First-principles data

crystal; space group; system; theory; remark; result
MoSn2; P6222; (0001) surface, 7.4 Å film; PBE; -; work function 4.32 eV
intermetallic W5Mo2; C2/m; -; EAM (force field); -; volume 15.9 Å³/atom
CsCl-type cesium iodide(110) surface; Pm-3m; 16.5 Å film; PBE; -; surface energy 0.10 J/m2
In4AsP3; P-43m; Ge_P, 1 in 12; vdW-DF-cx; doubtful: it includes the strain energy of another functional's geometry; substitution energy 1.18 eV